[DFT-PBEsol] tetragonal Ir4La2GeAs3 (P-4m2, tetragonal), Ga atom occupying a Ge lattice site (Ga_{Ge}), on 1 of 4 sublattice sites: near-Fermi-level density of states (DOS, window half-width ≈ 0.4 eV) = 0.532 states/eV per atom
[DFT-PBEsol] orthorhombic ZrAgYS4 (Imma, orthorhombic), Br atom occupying a S lattice site (Br_{S}) (next to 1 Ag, 2 Y and 1 Zr), on 1 of 16 sublattice sites: theoretical maximum bandgap in the neighbourhood of the Fermi energy = 0.545 eV, theoretical energy gap between occupied and unoccupied states = 0.000 eV
[r²SCAN+SOC] MgTa3B8 (P6/mmm): near-Fermi-level density of states (DOS, window half-width ≈ 0.4 eV) = 0.227 states/eV per atom
[r²SCAN-L] orthorhombic IrW3Ta4 (Pmmm, orthorhombic): near-Fermi-level density of states (DOS, window half-width ≈ 0.4 eV) = 0.522 states/eV per atom
[hybrid DFT (HSE06)] trigonal FeMn3Se4F4 (P3m1, trigonal): magnetic moment per atom = 1.4 μB per atom
[DFT-PBEsol] tetragonal tetrapotassium decachloro-μ-oxodiruthenate (I4/mmm, tetragonal), Ca atom occupying a K lattice site (Ca_{K}) (12-fold site), 25% Ca-doped: total spin moment per cell = 1 μB, maximum local spin moment = 0.261 μB
[DFT (r2SCAN)] TaCrAlC (P63mc), (10-10) surface, 5.1 Å film: magnetic moment per atom = 0.6 μB per atom
[DFT (LDA)] Cs2HgF5 (P4/mmm), neutral F vacancy (6-fold site), 32-atom cell, from the pure elements: E_form = 1.5 eV